compound, space group, theory, result
VNi5Al4, P4/mmm, r²SCAN, bare plasma frequency ωpl 4.78 eV; root mean square (RMS) electron velocity on the Fermi surface 4.48 ×10⁵ m/s; ρ0λ product 10.5 ×10⁻¹⁶ Ω m²; lowest plasma frequency ωp 3.83 eV; maximum Drude plasma frequency 5.19 eV; ρ × λ (best axis) 8.94 ×10⁻¹⁶ Ω m²
La2AuGaTe5, Cmc2_1, r²SCAN+rVV10, elastic constant C44 15.8 GPa; elastic constant C55 25.2 GPa; elastic constant C66 27.9 GPa
Ba3TiMoO8, R3m, r²SCAN, average electron effective mass 8.10 m_e
CsNi(SeO4)2, R-3, r²SCAN+U, average electron effective mass 8.50 m_e